Simulation summary

| crystal | system | method | remark | principal ⁶⁹Ga hyperfine value (smallest in size) [MHz] | principal ⁶⁹Ga hyperfine value (middle in size) [MHz] | principal ⁶⁹Ga hyperfine value (largest in size) [MHz] |
|---|---|---|---|---|---|---|
| α-GaN | Fe interstitial, charge +3, spin 5/2, about C3v symmetry, nucleus: Ga with 4 N at 1.84 to 2.15 Å and 1 Fe at 2.43 Å, 2.43 Å from the atom with the most spin, mean of 3 alike | HSE06 | the isotropic part lacks core polarization | -19.5 | -20.3 | -21.2 |